According to r²SCAN, CaPd₂Zn₉ (I4₁/amd) has an enthalpy of formation of -0.35 eV per atom.
According to r2SCAN+rVV10, LiCaBi (Pnma) has an enthalpy of formation of -0.97 eV per atom.
According to r²SCAN, Hf₃Cu₂Ge₃ (Cmcm) has an enthalpy of formation of -0.57 eV per atom.
At the r2SCAN+U level, Y₃VO₆ (Ia3̄) shows an enthalpy of formation of -3.53 eV per atom.
According to r2SCAN+rVV10, emplectite BiCuS₂ has an enthalpy of formation of -0.37 eV per atom. As measured, it has a formation enthalpy of -138.2 kJ/mol (298 K, EMF).
At the r2SCAN+rVV10 level, PtSnTe (Pca2₁) shows an enthalpy of formation of -0.58 eV per atom.
According to r²SCAN, IrCu2 (P-3m1) has an enthalpy of formation of 0.05 eV per atom.
At the r2SCANh level, In17Al18BP36 (Pm) shows an enthalpy of formation of -0.55 eV per atom.
According to r²SCAN, La₅Pd₅Cu₂ (C2/m) has an enthalpy of formation of -0.67 eV per atom.
At the r²SCAN level, BaTi₆O₁₃ (P1̄) shows an enthalpy of formation of -3.36 eV per atom.
According to r²SCAN, BaCa(CO3)2 (P21/m) has an enthalpy of formation of -2.44 eV per atom.
According to r²SCAN, DyFe₂SiC (Cmcm) has an enthalpy of formation of -0.46 eV per atom.